1. triclinic RbAg₂VCl₈ (space group P1̄, triclinic): r²SCAN+rVV10 shifted to the HSE06 gap calculated absorption onset energy minus bandgap 0.05 eV, direct absorption onset at α = 10 μm⁻¹ 0.72 eV, direct absorption coefficient at 589 nm 11 per μm, photovoltaic efficiency limit of a 0.5 μm film from direct optical transitions 21.3 %
2. orthorhombic Ca₂Pt₃In₅ (space group Cmc2₁, orthorhombic): r²SCAN mean atomic volume 21.9 Å^3/atom